Computed values

crystal; symmetry; case; theory; Bader charge of B (ground state) [e]; change in the Bader charge of B (from the perfect crystal) [e]
BN; F-43m, cubic; point defect S_{N}, charge +1, atom: B with 3 N at 1.53 Å and 1 S at 1.78 Å, 1.8 Å from the defect; r²SCAN; 2.13; -0.06